crystal & space group & case & theory & remark & result \\
\hline
bare diamond(100) with an (2×1) reconstruction of symmetric dimers & - & surface C atom (bonded to H and 3 C; 0.1 Å above the adsorbate-free surface's top heavy atom) beside reacted Hf(NMe2)4 (split into C8H23HfN4 (on C) and H (on C)), coverage 0.99 per nm² & PBEsol ΔSCF on r2SCAN+rVV10 geometries & its lab check passed, but had no case like this; other products may be lower & C 1s core ionization energy (relative to the vacuum level of the surface with no adsorbate, calibrated using one experimental peak) 290.32 eV; C 1s BE shift from the substrate signal -0.74 eV \\
reaction IrCl(CO)3* → IrCl(CO)2* + CO* on Si-terminated IrSi(011) (axes b < a < c) precovered with 7.6 Cl per nm² & - & 1.57 nm² cell & optB88-vdW//rev-vdW-DF2 & the same calculation in rev-vdW-DF2 missed its lab check on clean surfaces' barriers; the layer rearranges into a higher form than its reference, and a lower one may exist & apparent activation barrier, referenced to the gas-phase reactant -0.09 eV; E$_{TS}$(covered) − E$_{TS}$(clean), both relative to the gas phase 2.73 eV \\
Al_Si near the SiO$_{2}$/Al$_{0.25}$Ga$_{0.75}$N polar-face interfaces & - & 5.7 Å into the amorphous SiO2 from interface 2, the N face, (000-1), of Al0.25Ga0.75N against SiO2, at a site bonded to 4 O & HISS & one site in one model; a metastable level in HSE06; the same calculation in HSE06 missed its lab check & (+1/0) charge transition level above the VBM of Al$_{0.25}$Ga$_{0.75}$N 0.96 eV \\
α-Al$_{2}$O$_{3}$(0001) hydroxylated to 15.3 bridging OH/nm² & - & reaction O-BCl2* + H2O → O-BCl(OH)* + HCl (co-reactant's ligand exchange; following O-H* + BCl3 → O-BCl2* + HCl; the grafted B is bonded to one O of the surface), 1.37 nm² cell & r2SCAN+rVV10 & this method missed its lab check on barriers; a lower path may exist & reaction barrier with respect to the adsorbed initial state 0.43 eV; transition-state energy relative to the separated reactants -0.29 eV; backward activation energy from the adsorbed product complex 0.84 eV; effective barrier with desorption included (largest climb from any state to a later one along the reaction path) 0.48 eV \\
Al(CH3CH(CH2)CH3)2(N(CH3)2) adsorbed on Al-terminated D023-ZrAl3(110) & - & - & r2SCAN+rVV10//rev-vdW-DF2 & the same calculation in rev-vdW-DF2 missed its lab check; some starts fell apart, so it may be short-lived & ΔE$_{ads}$ (negative for stable adsorption) -2.14 eV; formation energy taking Al(s), CH$_{4}$(g), NH$_{3}$(g) and H$_{2}$(g) as the reference states 5.49 eV \\
amorphous In-Ga-Zn oxide (In:Ga:Zn = 4:1:1) & - & 12 O atoms (those within 4 Å of the defect) at interstitial H (charge -1; as H on metal; nearest metals Ga at 1.6 Å, In at 2.8 Å, In at 3.1 Å, In at 3.3 Å and Ga at 3.3 Å) & r2SCAN meta-GGA & not checked against measurements; a learned potential made the glass; usually not the lowest form at this charge; without the cell's charged background, about 0.2 eV higher per unit of positive charge & mean initial-state chemical shift in O 1s binding energy with respect to the same sites in the defect-free host -0.23 eV \\
the gas-phase protolysis Pt(MeCp)(CH3)2Cl + HCl → Pt(MeCp)(CH3)Cl2 + CH4 & - & - & transition-state theory with Eckart tunneling on r2SCAN-D4//ωB97X-D3(BJ) & the same calculation in ωB97M-V missed its lab check on rates & log10 of the bimolecular rate constant in cm³/(molecule·s) at 100 °C (high-pressure limit) -29.8; log10 of the bimolecular rate constant in cm³/(molecule·s) at 200 °C (high-pressure limit) -26.4; log10 of the bimolecular rate constant in cm³/(molecule·s) at 300 °C (high-pressure limit) -24.1; log10 of the bimolecular rate constant in cm³/(molecule·s) at 400 °C (high-pressure limit) -22.5 \\
out-diffusion of boron at the stepped (10$\bar{1}$5) surface of ruthenium & - & 1.0 B atoms/nm², from its most stable site up to 2.15 Å deep to that on the surface & RPBE + harmonic transition-state theory on rescaled rev-vdW-DF2 geometries and vibrations & not checked against measurements; the highest saddle may be that of a move along the surface; the saddle leads to a state with a displaced host atom & base-10 logarithm of the rate constant in s⁻¹ at 200 °C 5.4; base-10 logarithm of the rate constant in s⁻¹ at 300 °C 6.7; base-10 logarithm of the rate constant in s⁻¹ at 400 °C 7.7 \\
diffusion of the Ti self-interstitial along the (101) twin boundary in C54 TiSi2 & - & with a the shortest axis and c the longest & RPBE & not checked against measurements; a path might leave an antisite behind; may depend on the cell's width & migration barrier in the easiest direction minus the bulk's, plus the segregation energy 0.12 eV \\
In-Ga-O in the amorphous phase (In:Ga at. ratio 1:5) & - & O atom (bonded to 3 Ga; 3.70 Å from the defect) at interstitial H (charge -1; as H on metal; nearest metals Ga at 1.5 Å, In at 2.2 Å, Ga at 2.7 Å, Ga at 3.1 Å and Ga at 3.2 Å) & HSE06 on r2SCAN geometries & such values missed their lab check; a learned potential made the glass; usually not the lowest form at this charge & oxygen-17 quadrupolar coupling C_Q 5.71 MHz \\
wurtzite gallium mononitride & - & F$_{N}$-P$_{N}$, charge +1, spin 1/2, about C1 symmetry, nucleus: Ga with 3 N at 1.94 Å and 1 P at 2.25 Å, 3.6 Å from the atom with the most spin & r2SCAN on HSE06 geometries & this charge is never the stable one & e²qQ/h for ⁶⁹Ga 4.67 MHz; ∫(ρ↑ − ρ↓) dV over the atom's Voronoi cell 0.009 electrons \\
bare W(110) slab & - & C atom (bonded to H, O and C, and to 2 W of the surface) of intact adsorbed butanal, coverage 0.88 per nm² & r2SCAN ΔSCF on r2SCAN+rVV10 geometries & its lab check passed, but had no case like this & C 1s core-level binding energy relative to E$_{F}$ (calibrated against one experimental peak) 285.74 eV \\
amorphous mixed oxide of indium, gallium and zinc in the atomic proportions 2:1:1 & - & Ga atom (bonded to 4 O at 1.87 to 1.90 Å), defect-free, quenched sample 8 & LAK on r2SCAN geometries & such values missed their lab check; a learned potential made the glass & ⁷¹Ga quadrupole coupling constant (C_Q) -13.3 MHz \\
Si(100)-(2×1), with one H on each dimer atom & - & band of the bend of CH bonded to two C and Ru (the 5th highest in wavenumber of 5 such; one mode per cell) at the reacting site after the step Si-H* + Ru(EtCp)(dmpd) → Si-Ru(EtCp)* + Hdmpd (dmpd = 2,4-dimethylpentadienyl), 1.2 nm² cell & DFT (PBEsol) & the product may have lower forms & band position (harmonic approximation) 780 cm⁻¹ \\
fluorinated m-HfO$_{2}$($\bar{1}$11) (18.3 F/nm²) & - & one impact of a neutral 5 eV Cl atom, incident along the normal, aimed at a point 0.1 Å from the highest Hf atom, on a line that passes 0.54 Å from F 1.8 Å above the top and 0.10 Å from Hf at the top, slab at 0 K & r2SCAN molecular dynamics & not checked against measurements; one trajectory, not a mean & θ$_{f}$ (scattered Cl, from normal) 80 degrees; deflection angle of the reflected Cl from its incoming direction 100 degrees \\
monoclinic ZrO2 & P21/c & Sc on Zr's site next to interstitial H, charge -1, spin 1/2, about C1 symmetry, nucleus: O with 4 Zr at 2.16 to 2.28 Å, 3.98 Å from the atom with the most spin & PBEsol on HSE06 geometries & this charge is never the stable one; the sign means little, as η is near 1 & ¹⁷O C$_{Q}$ -0.50 MHz \\
the reaction SiH2Cl2* → SiHCl2* + H* on Ni/Si-terminated NiSi(111) precovered with 1.7 CH2CHCH2 per nm² & - & 1.16 nm² cell & r2SCAN+rVV10//rev-vdW-DF2 & the same calculation in rev-vdW-DF2 missed its lab check on clean surfaces' barriers; the saddle is mainly another motion than the bond's breaking & E$_{a}$ from the adsorbed reactant 0.09 eV; reverse barrier height, E$_{b}$,rev, from products at infinite separation on the surface 1.57 eV; apparent activation barrier, referenced to the gas-phase reactant -0.35 eV; E$_{TS}$(covered) − E$_{TS}$(clean), both relative to the gas phase -0.09 eV \\
reaction HCOOH* → COOH* + H* on Rh(211) precovered with 1.7 hfac per nm² & - & 1.78 nm² cell, hfac: hexafluoroacetylacetonate & harmonic transition-state theory on optB88-vdW//rev-vdW-DF2 & the same calculation in rev-vdW-DF2 missed its lab check on clean surfaces' barriers; the layer has a lower arrangement that the search missed; the search may have missed a lower arrangement of the layer; the saddle is mainly another motion than the bond's breaking & log10 of the forward rate constant in s⁻¹ at 200 °C 7.7; log10 of the forward rate constant in s⁻¹ at 300 °C 8.6; log10 of the forward rate constant in s⁻¹ at 400 °C 9.2; log10 of the backward rate constant in site⁻¹ s⁻¹ at 300 °C and unit coverages 3.0 \\
polar orthorhombic (Pca21) Hf0.5Zr0.5O2 with Ce on 12.5% of the cation sites & - & clamped to the polar phase's (001) plane at +2% biaxial strain, in its own lowest orientation, one quasi-random Hf14Zr14Ce4O64 cell & HSE06 on r2SCAN+rVV10 geometries & not checked against measurements & computed energy gap (counting any defect levels) 3.8 eV \\
borosilicate glass with four B to 15 Si (modelled as Si30B8O72) & - & one H2O molecule & transition-state theory on r2SCAN+rVV10 & not checked against measurements; the glass is a bond-switching model; may hold only below about 10^5 Pa; uncertain by an order of magnitude or more; a real film may be far more permeable; in some cells what the saddle joins is unconfirmed, or the barrier is only a lower bound for its path, or a lower path may be missing & dilute-gas permeability at 25 °C (log10 of the value in mol/(m s Pa), median of 5 cells) -19.7 \\
reaction Ir(MeCp)(cod)* + O* → Ir(cyclo[CCH2CH2CHCHCH2CH2CH])(MeCp)* + OH* on Ir(111) precovered with 5.0 O per nm² & - & 1.61 nm² cell, cod: 1,5-cyclooctadiene & rev-vdW-DF2 & this method missed its lab check on clean surfaces' barriers & reaction barrier referenced to the separately adsorbed reactants 1.09 eV \\
α-cristobalite SiO$_{2}$(101) with a single-silanol density of 4.9 nm⁻² & - & band of the O-H stretch of weakly hydrogen-bonded OH bonded to Si (the higher in wavenumber of 2 such; one mode per cell) at the reacting site before the step In-O-H* + HfCl4 → In-O-HfCl3* + HCl (earlier: InMe3 binds at O-H and loses Me as CH4, then H2O replaces the grafted group's Me with OH, releasing CH4 (twice)), 1.6 nm² cell & r2SCAN+rVV10 & - & mean length of the bonds involved in the stretch 0.964 Å; longitudinal Cartesian force constant between the bonded atoms 48.8 eV/Å²; H···O hydrogen bond distance 2.58 Å \\
zinc-blende indium monophosphide & F$\bar{4}$3m, #216 & In$_{P}$, charge -2 & r2SCAN meta-GGA & - & Bader charge of one In atom 0.0 Å from the defect center -0.15 e; average Bader charge of 4 In atoms 2.6 Å from the defect center 0.54 e; average Bader charge of 3 P atoms 4.2 Å from the defect center -0.83 e; average Bader charge of 8 P atoms 4.3 Å from the defect center -0.83 e \\
clean (100)-oriented MgO surface & - & surface Mg atom (bonded to 5 O, and to F of the adsorbate; level with the adsorbate-free surface's top heavy atom) beside intact adsorbed hexafluoroacetylacetone (enol), coverage 0.71 per nm² & HSE06 ΔSCF on r2SCAN+rVV10 geometries & its lab check passed, but had no case like this; its calibration, in a metal, may not carry over; at best metastable, as a reacted form is lower; a bond of the surface opens & Mg 2p3/2 core ionization energy (relative to the vacuum level of the surface with no adsorbate, calibrated using one experimental peak) 54.21 eV \\
elementary step RuO$_{3}$(OH)* → RuO$_{4}$* + H* at the Al/Ru-terminated (110) surface of RuAl & - & - & rev-vdW-DF2 & this method missed its lab check & E$_{a}$ from the adsorbed reactant 0.90 eV \\
Ga-Zn-O in the amorphous phase (Ga:Zn at. ratio 5:1) & - & O atom (bonded to 2 Ga and 1 Zn; 3.55 Å from the defect) at an O vacancy holding two H (charge 0; as two H on metals; the missing O was bonded to 3 Ga; nearest metals Ga at 1.7 Å, Ga at 1.9 Å, Ga at 2.1 Å, Zn at 2.9 Å and Ga at 3.0 Å) & LAK on r2SCAN geometries & such values missed their lab check; a learned potential made the glass & oxygen-17 quadrupolar coupling C_Q 5.08 MHz \\
thermal ALD process for Mo$_{5}$Si$_{3}$ with MoO$_{2}$Br$_{2}$ as the first precursor and SiH$_{3}$Cl as the second reactant on Si-terminated Mo$_{5}$Si$_{3}$(110) & - & doses: 10 Pa for 2 s then 100 Pa for 10 s, with 5 s purges & a mean-field microkinetic model on optB88-vdW//rev-vdW-DF2 (worse than guessing on published processes) & this model missed its lab check; some by-products' volatility is assumed; saturation is unsure, as dense layers rebuild the surface; no growth of Mo5Si3, with solid SiO2 favoured; that may be false, as this functional puts deposition too far uphill & net growth per cycle (GPC) of Mo at 100 °C 0.00 atoms/nm²; net growth per cycle (GPC) of Si at 100 °C 0.00 atoms/nm²; net growth per cycle (GPC) of Mo at 200 °C 0.00 atoms/nm²; net growth per cycle (GPC) of Si at 200 °C 0.00 atoms/nm²; net growth per cycle (GPC) of Mo at 300 °C 0.00 atoms/nm²; net growth per cycle (GPC) of Si at 300 °C 0.00 atoms/nm² \\
Al2O3 on Al0.25Ga0.75N(0001) & - & O atom (bonded to 3 Al at 1.78 to 2.05 Å; 2.3 Å from the defect's centre; 3.4 Å into the amorphous Al2O3 from the interface at the Ga face (0001) of Al0.25Ga0.75N) at an O vacancy (charge 0; 2.7 Å into the amorphous Al2O3 from the interface at the Ga face (0001) of Al0.25Ga0.75N) in a stack & HSE06 hybrid DFT & one small model of the interface; the glass has partly ordered; atoms move off their sites & ground-state IAO charge of O -0.89 e \\
wurtzite cadmium monosulfide & - & Pd$_{i}$ & HSE06 hybrid DFT & - & minimum Pd–S interatomic distance in charge state +2 2.66 Å; minimum Pd–S interatomic distance in charge state +1 2.33 Å; minimum Pd–S interatomic distance in charge state 0 2.49 Å \\
Ge-Ge + N complex at a regular bond near the GeO$_{2}$/Ge(001) interface & - & 1.1 Å into the Ge from interface 1 & HSE06 hybrid DFT & one site in one model; this method missed its lab check & isotropic 73Ge hyperfine splitting constant of the atom bearing the most spin density, in the 0 charge state -224.5 MHz \\
F-covered Pd(111) at a coverage of 15.3 F atoms/nm², starting from the clean surface & - & 0.79 nm² cell & r2SCAN+rVV10 & a rebuilt layer, which a real surface needn't reach; its electronic state is in doubt; r2SCAN+rVV10's magnetism here may be an artefact & q_F from Bader charge analysis, averaged over added F with 2 Pd in the first coordination shell -0.58 e; average F–Pd bond length of added F bonded to 2 Pd 2.015 Å \\
amorphous InGaZnO4 with 6.9 OH per nm² & - & reaction O-H* + SiH2I2 → O-SiH2I* + HI (first ligand exchange), 1.16 nm² cell & HSE06-D3(BJ)//r2SCAN+rVV10 & r2SCAN+rVV10 missed its lab check on barriers; a higher saddle may lie on the way; one patch of a glass that a learned potential made; the saddle covers only part of the step & E$_{a}$ as the largest rise from a minimum to a saddle point 0.78 eV; transition-state energy relative to the separated reactants -0.56 eV; reverse activation energy from an intermediate 1.54 eV; effective barrier with desorption included (largest climb from any state to a later one along the reaction path) 1.31 eV \\